Q: What does PBEsol give for F randomly substituted for C in WC (space group P-6m2) (concentration 6% on the carbon sublattice, 2.9 per 100 sites overall)?
A: The density ρ is 15.7 g/cm³ and the volumetric strain with respect to the ideal crystal with an equal number of sites (error bar of at least 0.5 percentage points) is 0.9 %.

Task: estimate the r2SCAN+rVV10 result for monoclinic P21/c HfO2 with 12.5% cation-site Y doping and 3.12% of O sites vacant for charge compensation (-2% biaxial strain relative to the polar phase's (001) plane, lowest-energy orientation for this phase, one Hf28Y4O62 SQS cell).
Answer: density ρ 9.703 g/cm³ and ω_eff of the polar phonons 353 cm-1

Task: estimate the r2SCAN+rVV10 result for polar o-Hf0.5Zr0.5O2 co-doped on the cation sublattice with Sc (12.5%) and W (6.25%) (cell and ions relaxed to zero stress, single Hf13Zr13Sc4W2O64 SQS cell).
Answer: density ρ 7.918 g/cm³ and ω_eff of the polar phonons 304 cm-1

Task: estimate the r2SCAN+rVV10 result for Pca2₁ ZrO2:C (3.12% anion-site substitution, 3.12% of O sites vacant for charge compensation) (relaxed lattice, Zr32C2O60 simulation cell).
Answer: density ρ 5.946 g/cm³ and ω_eff of the polar phonons 296 cm-1

Task: estimate the PBEsol result for structurally amorphous Ti48W12N40 (rapidly cooled from the liquid state) (remark: a learned potential made the glass).
Answer: density (ρ) 7.23 g/cm³

Q: What does PBEsol give for randomly placed Zn atoms on Ir sites in Ir (space group Fm-3m) (5.8 per 100 lattice sites)?
A: The density ρ is 21.8 g/cm³ and the volumetric strain with respect to the ideal crystal with an equal number of sites (error bar of at least 0.5 percentage points) is -0.2 %.

Task: estimate the PBEsol result for structurally amorphous Ta72N18O10 (rapidly cooled from the liquid state) (remark: a learned potential made the glass).
Answer: density (ρ) 15.2 g/cm³

Q: What does PBEsol give for amorphous Ta48Al12N40 (melt-quenched) (remark: a learned potential made the glass)?
A: The density (ρ) is 12.1 g/cm³.

Task: estimate the rev-vdW-DF2 result for solid Al2Co(acac)4(OiPr)4 (C2/c molecular crystal with 2 formula units in the primitive unit cell).
Answer: mass density 1.314 g/cm³ and unit cell dimension along the unique axis 15.042 angstrom

Task: estimate the PBEsol result for structurally amorphous Ti36Al24N40 (rapidly cooled from the liquid state) (remark: a learned potential made the glass).
Answer: density (ρ) 4.01 g/cm³

Task: estimate the PBEsol result for Ga randomly substituted for Ta in Ta (space group Im-3m) (3.0 defects per 100 lattice sites).
Answer: density ρ 16.9 g/cm³ and volumetric strain with respect to the ideal crystal with an equal number of sites (error bar of at least 0.5 percentage points) -0.4 %

Task: estimate the rev-vdW-DF2 result for solid Ru(thd)3 (molecular crystal, space group C2/c, 4 formula units per primitive cell, hypothetical packing copied from the Sc analogue, an ordered model of a disordered crystal).
Answer: mass density 1.201 g/cm³ and unit cell dimension along the unique axis 17.333 angstrom

Q: What does r2SCAN+rVV10 give for Sc+W co-substituted ZrO2 with the tetragonal P42/nmc structure (cation-site fractions: 6.25% Sc, 3.12% W) (cell and ions relaxed to zero stress, single Zr29Sc2WO64 SQS cell)?
A: The density ρ is 6.110 g/cm³.

Q: What does rev-vdW-DF2 give for solid C16H36N2O2Sb2 (SMILES CC(C)(C)[O][Sb]12=[Sb]([O]C(C)(C)C)([N]1C(C)(C)C)[N]2C(C)(C)C) (P21/c molecular crystal with 2 formula units in the primitive unit cell)?
A: The mass density is 1.639 g/cm³, the unit cell dimension along the unique axis is 8.701 angstrom and the lowest optical phonon frequency at q = 0 is 16 cm-1.

Task: estimate the PBEsol result for Cl randomly substituted for Si in NiSi2 (space group Fm-3m) (concentration 4% on the silicon sublattice, 2.9 per 100 sites overall) (remark: many defects may have changed form on relaxing).
Answer: density ρ 4.81 g/cm³ and volumetric strain with respect to the ideal crystal with an equal number of sites (error bar of at least 0.5 percentage points) 1.8 %

Task: estimate the PBEsol result for structurally amorphous Ti54N36O10 (rapidly cooled from the liquid state) (remark: one sample is partly crystalline; a learned potential made the glass).
Answer: density (ρ) 4.84 g/cm³